First-principles data

SiO2: α-quartz with 2 O added, structure a4a581 by PBEsol => energy from the start -1.04 eV
ScNi<sub>2</sub>SiC (Cmcm) by r2SCAN => theoretical band gap 0.00 eV
Ni<sub>4</sub>Sb<sub>3</sub>Te<sub>3</sub> (Pm) by r2SCAN => density 7.53 g/cm³, cohesive energy 3.53 eV/atom, states at Fermi level 0.477 per eV per atom
HfSiO<sub>4</sub> (I4<sub>1</sub>/amd) by HSE06 => theoretical least direct gap 7.63 eV
Li<sub>5</sub>Pd<sub>8</sub>Pb<sub>3</sub> (Pm-3m) by r²SCAN+rVV10 => density 10.12 g/cm³, energy above competing phases -7 meV/atom, cohesive energy 3.73 eV/atom, states at Fermi level 0.41 per eV per atom
Ta<sub>3</sub>Nb<sub>2</sub>Sn<sub>2</sub>Te<sub>2</sub> (Cm) by PBE => formation energy -0.15 eV per atom
SrHg2F6 (P-3m1), element: F, temperature: 800, vacancies: 0 by PET-MAD corrected by r²SCAN, by classical dynamics => log10 of F's tracer diffusion coefficient (or its upper limit) at 800 K in the perfect crystal, in dynamics under a potential corrected by DFT -5.12 cm²/s, log ionic conductivity of F (or its upper limit) at 800 K in the perfect crystal 0.21 log₁₀ of S/cm, activation energy of F's diffusion in the perfect crystal, in dynamics under a potential corrected by DFT 0.38 eV
Ti<sub>7</sub>N<sub>8</sub> (Fm-3m), compare: mixture by PBEsol against the same mixture => energy in PBEsol above the mixture of its competing phases 17 meV per atom